First-principles data

one Na atom on free-standing pristine monolayer 1T-HfS2 / rev-vdW-DF2 on r²SCAN+rVV10 geometries (remark: not checked against measurements; may not be converged) / barrier to pass through the sheet from where it lands: 4.86 eV
a-InGaZnO4 obtained at a quenching rate of 270 K ps⁻¹, O atom (bonded to 2 Ga; 2.62 Å from the defect) at interstitial H (charge +1; as a hydroxyl; nearest metals Zn at 2.5 Å, In at 2.8 Å, In at 2.8 Å, Ga at 3.0 Å and In at 3.1 Å) / LAK on r²SCAN geometries (remark: such values missed their lab check; a learned potential made the glass) / quadrupole coupling C_Q of ¹⁷O: 4.50 MHz
bare (0001) surface of β-Si3N4, band of the antisymmetric Si-N stretch of N bonded to Hf and two Si (mixed with the Hf-N stretch of N bonded to Hf and two Si; one mode per cell) at the reacting site after the step Hf(NEtMe)4 → Hf(NEtMe)3* + NEtMe*, simulation cell of 1.5 nm² / DFT-PBEsol (remark: the product may have lower forms) / mean length of the stretching bonds: 1.757 Å
gas-phase dissociative ionization e⁻ + Zr(OMe)3(SMe) → Zr(OMe)3⁺ + SMe + 2 e⁻ / B2GP-PLYP-D3(BJ)//ωB97X-D3(BJ) (remark: not checked against measurements) / thermochemical threshold energy at 0 K: 9.53 eV
He + Ni system (two neutral atoms in free space), for the lowest-energy unrestricted determinant found / scalar-relativistic PBE0 (remark: unlike r2SCAN's) / net number of unpaired spins (1.5 Å apart): 0.00
diamond (carbon), substitutional Mg, ground-state structure at each charge state q / DFT-r2SCAN / isotropic principal value of the elastic dipole (positive if it expands the crystal) (charge -2, Fermi level at the valence band top): 32.0 eV
CNH2_ads → CNH_ads + H_ads on silicon-terminated tetragonal MoSi2(112) / RPBE//rev-vdW-DF2 / activation barrier from the adsorbed reactant: 1.22 eV
the gas-phase reaction IrCl(CO)2 + H2 → IrH(CO)2 + HCl / transition-state theory on ωB97M(2)//PBE0-D3(BJ) (remark: not checked against measurements; the saddle lies below the separated products; oxidative addition wasn't searched) / log10 of the rate per molecule in s⁻¹ under 100 Pa of the co-reactant (200 °C): -3.6 / log10 of the rate per molecule in s⁻¹ under 100 Pa of the co-reactant (300 °C): -1.5 / log10 of the rate per molecule in s⁻¹ under 100 Pa of the co-reactant (400 °C): 0.0
Al cluster with 6 atoms on Pt(111), best structure from the search, no reaction with the substrate / DFT-PBEsol (remark: the same calculation in r2SCAN+rVV10 missed its lab check; a larger cell may hold a lower, longer shape; rests on an intact structure that is metastable against reacting with the surface) / energy to split into adsorbed clusters of 4 and 2 atoms: -0.36 eV
AlMe2Cl adsorbed on fluorinated wurtzite ZnO(10-10), with 11.9 F per nm², intact molecule, surface coverage 0.75 nm^-2 / ωB97M-V//r²SCAN+rVV10 (remark: not checked against measurements; counts from the monomer, though the vapour can be largely dimers; the surface is metastable, as it has a lower form; at best metastable, as a reacted form is lower in r2SCAN+rVV10; a bond of the surface opens) / adsorption energy (negative if bound): -1.99 eV
first transition state in the aqueous cleavage of the Si-O bond of Si(OPO(OH)2)(OSiH3)2-OSiH3 (a cluster model of SiO2) by H3PO4, 3 further explicit waters, etchant at 1 mol/L, associative path; at this point: Si-O forms and H transfer / ωB97M-V/SMD//B3LYP-D4 / Si-O Wiberg bond order (bond to the leaving group): 0.69 / intrinsic atomic orbital charge on the central Si: 1.87 e / intrinsic atomic orbital charge on the leaving O: -1.01 e / Si-O Wiberg bond order (forming bond): 0.40
In2O3 (Ia-3) with Si on 6.25% of the In sites (1.9×10²¹ cm⁻³), periodic array of neutral dopants, site beside 6 O, at the undoped r2SCAN lattice, site symmetry -3, no spin-orbit coupling / DFT-r2SCAN (remark: not checked against measurements; another form is close in energy, and other methods may prefer it) / Fermi level above the conduction band edge (undoped host with as many electrons in jellium): 1.702 eV
pristine C54-TiSi2(001), inhibitor layer of bis(dimethylamino)dimethylsilane (bound by SiMe2(NMe2)2 → SiC4H12N* + C2H6N*), 0.6 molecules per nm² in a 1.57 nm² surface cell / r²SCAN+rVV10 (remark: the slab has a lower form) / mean length of the Si-Si bonds to the surface: 2.36 Å / mean length of the N-Ti bonds to the surface: 2.28 Å / mean Bader charge of a molecule's largest adsorbed fragment: -0.20 e / change in the cell's dipole moment from the uninhibited surface (positive if its positive end points outward): 0.49 e Å
interstitially incorporated O2 molecule in amorphous-phase Ga2O3, relative to O2 gas with E_F at the conduction band minimum, for a void-adjacent site whose q = 0 configuration is triplet O2 with neither O metal-bound / DD-PBE0 (remark: a learned potential made the glass; not checked against measurements, and a related check on crystals missed; without dispersion; one site in one model) / formation energy (charge 0): 0.50 eV / formation energy (charge -1): -1.14 eV / formation energy (charge -2): -2.80 eV
Si2N2O (Cmc21), vacancy of Si, charge -3, spin 1/2, about C1 symmetry, nucleus: Si with 2 O at 1.67 Å and 2 N at 1.67 to 1.74 Å, part of the defect, 1.67 Å from the atom with the most spin / DD-PBE0 on HSE06 geometries / net spin on the atom (in its Voronoi cell): 0.010 electrons
Si0.5Ge0.5(100)-(2×1) slab whose dimer atoms each carry one H, reacted H2O2 (split into 2 × OH (on Si)), surface concentration Γ = 0.82 nm⁻² / r²SCAN on r²SCAN+rVV10 geometries (remark: one random arrangement of the alloy; other products may be lower) / shift of the vacuum level by the adsorbate (relative to the adsorbate-free surface): -0.07 eV
pristine Cu(111), tricarbonyl(trimethylenemethane)ruthenium adsorbed on a full inhibitor layer of iodoethane (bound by EtI → C2H5* + I*; 2.7 per nm²), supercell area of 1.48 nm² / rev-vdW-DF2//r²SCAN+rVV10 (remark: not checked against measurements) / molecular adsorption energy (negative if bound): -0.36 eV
cubic aluminum (Fm-3m), F–F complex, with each F sitting off-centre in its own Al vacancy,, 108-site supercell, 2.27 Å apart, on lattice sites 3.99 Å apart, sharing 2 host neighbours, each F beside 3 Al / DFT-r2SCAN / change in the relaxation volume on pairing: 0.1 Å³ / largest displacement of a host atom: 0.22 Å / Bader charge of F: -1.02 e / shortest F-Al distance: 1.94 Å / displacement of F off the lattice site: 1.50 Å
gas-phase ion-pair formation e⁻ + HfCpF → HfF⁺ + Cp⁻ + e⁻ / r²SCAN-D4//ωB97X-D3(BJ) (remark: not checked against measurements) / thermochemical threshold energy at 0 K: 9.71 eV
methyl-functionalized amorphous SiO2 (model of SiOCH) with 2.8 Si-CH3/nm² and 1.4 OH/nm², reaction O-H* + MoCl5 → O-MoCl4* + HCl at a full inhibitor layer of (dimethylamino)trimethylsilane (bound by SiMe3(NMe2) + H* → SiC3H9* + C2H7N; 0.7 per nm²), cell footprint 1.45 nm², gas pressure set to 10 Pa / transition-state theory on rev-vdW-DF2//r²SCAN+rVV10 (remark: not checked against measurements; one patch of a glass that a learned potential made; the slab may have a lower form; with estimated vibrations) / log10 of the rate constant of the reaction from the adsorbed state in s⁻¹ (400 °C): -2.8
hydroxylated α-phase Al2O3(0001) with 15.3 bridging OH per nm², after replacing 10.2 OH per nm² with F, removal of one surface atom as AlF3(g), cell area 1.37 nm² / RPBE//r²SCAN+rVV10 (remark: not checked against measurements; an upper bound) / removal energy (at the easiest site found, with any ligands taken from the surface): 2.34 eV
Si–N bond cleavage by HF together with H3O⁺ in the silicon nitride cluster model Si(NHSiH3)(NH2)2-NH2 in aqueous solution, 1 M pre-complexed etchant, +3 explicit H2O, associative route / LC-ωPBE-D3(BJ)/SMD//B3LYP-D4 (remark: this method missed its lab check; in ωB97M-V/SMD it lies below a neighboring minimum, so is no barrier from that side) / Gibbs energy of the second transition state relative to the separated reactants (2 H transfers, 25 °C): -65.0 kJ/mol
the aqueous cleavage of the Si-O bond of SiF3-OSi(NH2)3 (a cluster model of silicon oxynitride) by water (helped by H3PO4), 3 further explicit waters, etchant at 1 mol/L, associative path / PBE0-D3(BJ)/SMD//B3LYP-D4 (remark: this method missed its lab check) / Gibbs energy of the reactant complex relative to the separated reactants (25 °C): -0.3 kJ/mol / Gibbs energy of the first intermediate relative to the separated reactants (adduct, 25 °C): -18.2 kJ/mol / Gibbs energy of the second transition state relative to the separated reactants (Si-O forms, 25 °C): 1.2 kJ/mol / Gibbs energy of the second intermediate relative to the separated reactants (adduct, 25 °C): -23.7 kJ/mol / Gibbs energy of the third intermediate relative to the separated reactants (adduct, 25 °C): -23.7 kJ/mol / Gibbs energy of the fourth intermediate relative to the separated reactants (adduct, 25 °C): 0.7 kJ/mol
Sc + Zr system (two neutral atoms in free space), lowest state found, head-on (180° c.m. scattering), c.m. energies / scalar-relativistic LDA (remark: not checked against measurements) / distance of closest approach (at 1 eV): 1.685 Å / distance of closest approach (at 3 eV): 1.621 Å / distance of closest approach (at 10 eV): 1.485 Å / distance of closest approach (at 30 eV): 1.293 Å / distance of closest approach (at 100 eV): 1.038 Å / distance of closest approach (at 300 eV): 0.807 Å